Calculated properties

Crystal, Space group, Case, measured, Functional, Remark, Result
HfSnS2Te2, Pm, "2D sheet, 2-layer-thick film", -, PBE+D3(BJ), -, cleavage energy 0.35 J/m²
AgAu2, Immm, -, -, WC, -, density of states within about 0.2 eV of the Fermi level 0.252 states/eV per atom; mean Fermi velocity 12.64 10⁵ m/s
orthorhombic ZnSb, Pbca, "(010) surface, 7.8 Å film", -, DFT (LDA), -, electron affinity 4.47 eV
Na3OCl, Pm-3m, "neutral oxygen interstitial (O_i), supercell size: 40 atoms", -, DFT-r2SCAN, -, net spin moment of the cell 2 μB
rock salt nickel oxide, -, -, -, DFT-r2SCAN, not the ground state, density of states within about 0.4 eV of the Fermi level 0.036 states/eV per atom; spin polarisation near the Fermi level 8.58 %
Ga6TeSe5, Cm, -, -, PBE+D3(BJ), -, computed smallest direct gap 0.655 eV
tungsten ditelluride, -, "iodine on the tellurium site (I_Te) in a sheet, 12.5% I-doped, at an in-plane biaxial strain of +2%", -, DFT-PBEsol, -, height between the outermost atoms 3.634 Å; mean distance from the doped site to its 3 nearest neighbours 2.777 Å; change in area per atom 0.000 %
KLaTiO4, P4/nmm, "(100) surface, 7.6 Å film", -, DFT-PBEsol, -, mean distance to the nearest neighbour 2.086 Å; distance between the film's outermost nuclei 6.048 Å; shortest distance between two atoms 1.713 Å
bismuth telluride, R-3m, "2D sheet, 2-layer-thick film", Bi2Te3 (R-3m): ionisation energy = 5.3 eV (photoemission threshold), PBE+D3(BJ), -, ionization potential 4.96 eV
magnesium oxide, -, "neutral magnesium vacancy defect (Vac_Mg), supercell of 54 atoms, under oxygen-rich conditions", -, DFT (LDA), doubtful: it includes the strain energy of another functional's geometry, defect formation energy 2.76 eV
(100) TaWSi4 surface, Cmmm, film thickness 4.6 Å, -, DFT-PBEsol, -, mean distance to the nearest neighbour 2.554 Å; distance between the film's outermost nuclei 2.667 Å; shortest distance between two atoms 2.521 Å
YBi3Cl12, Im-3m, -, -, HSE06@PBE, -, computed band gap 2.83 eV
YSc2InN4, I4/mmm, -, -, DFT-r2SCAN, -, lattice constant a 4.673 Å; lattice constant c 9.267 Å; density 5.737 g/cm³; mean distance to the nearest neighbour 2.314 Å; shortest distance between two atoms 2.307 Å
(110) CrTi3ZrN5 surface, I4mm, film thickness 4.3 Å, -, DFT-r2SCAN, doubtful: the result may owe much to the strain of another method's geometry, density of states within about 0.2 eV of the Fermi level 0.416 states/eV per atom; spin polarisation near the Fermi level -13.69 %; largest spin moment on one atom 2.329 μB
(110) antifluorite potassium hexachloroplatinate surface, -, film thickness 13.7 Å, -, PBE0@PBE, -, computed smallest direct gap 3.941 eV
(110) WCu surface, Cmme, film thickness 10.2 Å, -, DFT-PBEsol, -, work function 4.50 eV